| Compound | Method | Non-polar reference's energy above the crystal [meV/atom] |
|---|---|---|
| wurtzite-stannite CZGeS | r2SCAN meta-GGA | 227 |